DFT results

With r2SCAN+rVV10, we obtain for Sr8Au2N [C2/m] a total spin magnetic moment with spin-orbit coupling of 0.85 μB per formula unit.

Calculations on CeOF [P4/nmm] with r2SCAN+U yield an electron band mass of 13.00 mₑ.

Calculations on NiP4O12 [P-1] with r2SCAN+U yield a first-neighbor distance r(P–O) of 1.48 Å and a first-neighbor distance r(Ni–O) of 1.87 Å.

With r2SCAN+rVV10, we obtain for Ca₃SnSe₄ [Cmmm] a formation energy relative to the convex hull of 39 meV/atom, an atomisation energy per atom of 4.45 eV atom⁻¹, a mass density of 4.37 g cm⁻³ and a formation energy E_f calculated with spin–orbit coupling (SOC) of -1.828 eV atom⁻¹.